| Crystal | System | Method | Remark | 298 K enthalpy referenced to the isolated reactants [kJ/mol] |
|---|---|---|---|---|
| reactant complex of the gas-phase ligand exchange IrCp(CO)2 + AlCl3 → IrCl(CO)2 + AlCpCl2 | singlet | r²SCAN-D4//ωB97X-D3(BJ) | not checked against measurements | -119.1 |
| reactant complex of the gas-phase reaction Al(CH3CH(CH3)O)(CH3)2 + cyclo[NHSiH2NHSiH2] → Al(NHSiH2NHSiH2CH3)(CH3CH(CH3)O)(CH3) | singlet; second reactant: a molecular model of a silazane ring of two Si; surface modeled: silicon nitride | PBE0-D3(BJ)//ωB97X-D3(BJ) | not checked against measurements; a structure keeps a stray imaginary mode | -94.0 |
| the reactant complex of the gas-phase reaction CH3CH2OH + Si(OH)3(Si(OH)3) → SiH(OH)3 + Si(OH)3(OCH2CH3) | singlet; second reactant: a molecular model of an oxygen vacancy, which is an Si-Si bond; surface modeled: silica | ωB97M-V//ωB97X-D3(BJ) | not checked against measurements | -45.4 |
| the product complex of the gas-phase abstraction MoO2F2 + SiH3 → MoO2F + SiH3F | doublet | ωB97M-V//ωB97X-D3(BJ) | not checked against measurements | -140.5 |
| pre-reactive complex for the oxidative addition reaction Co(CO)3 + CH3CH2I → Co(C2H5)I(CO)3 in the gas phase | doublet | PBE0-D3(BJ)//ωB97X-D3(BJ) | not checked against measurements | -60.5 |
| the reactant complex of the gas-phase reaction CoCp(CO) + Si(NH2)4 → CoH(NHSi(NH2)3)Cp(CO) | triplet; second reactant: a molecular model of an amino group; surface modeled: silicon nitride | r²SCAN-D4//ωB97X-D3(BJ) | not checked against measurements | -63.4 |
| intermediate in the gas-phase exchange of ligands between IrF6 and SiH(CH3)3 to give IrHF5 and SiF(CH3)3 | quartet, whose only reacting bonds are the old Ir-F and the new Si-F | PW6B95-D3(BJ)//ωB97X-D3(BJ) | not checked against measurements; strong spin-orbit coupling is left out | -88.7 |
| reactant complex of the gas-phase ligand exchange Ir(acac)(CO)2 + AlI3 → IrI(CO)2 + Al(acac)I2 | singlet; acac: acetylacetonate | ωB97M-V//ωB97X-D3(BJ) | not checked against measurements | -102.1 |
| intermediate in the gas-phase exchange of ligands between IrCl(CO)3 and AlH(CH3)2 to give IrH(CO)3 and Al(CH3)2Cl | singlet, with both the old and the new bonds, off the path | PW6B95-D3(BJ)//ωB97X-D3(BJ) | not checked against measurements | -166.1 |
| the reactant complex of the gas-phase protolysis Rh(acac)3 + HCl → Rh(acac)2Cl + Hacac | singlet; Hacac: acetylacetone (enol), acac: acetylacetonate | PW6B95-D3(BJ)//ωB97X-D3(BJ) | not checked against measurements | -32.8 |
| reactant complex (RC) for the ligand-exchange reaction RhCl(CO)2 + SiH3N(CH3)2 → Rh(N(CH3)2)(CO)2 + SiH3Cl in the gas phase | singlet | r²SCAN-D4//ωB97X-D3(BJ) | not checked against measurements | -134.3 |
| intermediate of the gas-phase oxidative addition Rh(acac)(CO) + SiH2Cl2 → Rh(SiH2Cl)(acac)Cl(CO) | singlet, with both the old and the new bonds; acac: acetylacetonate | r²SCAN-D4//ωB97X-D3(BJ) | not checked against measurements | -102.7 |
| an intermediate of the gas-phase reaction Mo(MeCp)(CO)2(NO) + Si(NH2)4 → Mo(NH2)(CO)2(NO) + Si(NH2)3(cyclo[C(CH3)CHCHCHCH]) | singlet, with both the old and the new bonds; second reactant: a molecular model of an amino group; surface modeled: silicon nitride | ωB97M-V//ωB97X-D3(BJ) | not checked against measurements | 126.0 |
| the reactant complex of the gas-phase ligand exchange RhF6 + Al(CH3)2Cl → RhClF5 + Al(CH3)2F | quartet | PW6B95-D3(BJ)//ωB97X-D3(BJ) | not checked against measurements | -351.6 |
| intermediate in the gas-phase exchange of ligands between Ti(CH3)Cl3 and AlH3 to give TiHCl3 and AlH2(CH3) | singlet, with both the old and the new bonds | r²SCAN-D4//ωB97X-D3(BJ) | not checked against measurements | -56.0 |
| prereaction complex for the insertion SiH3CH3(g) + SiH2(g) → CH3SiH2SiH3(g) | singlet | PBE0-D3(BJ)//ωB97X-D3(BJ) | not checked against measurements | -74.5 |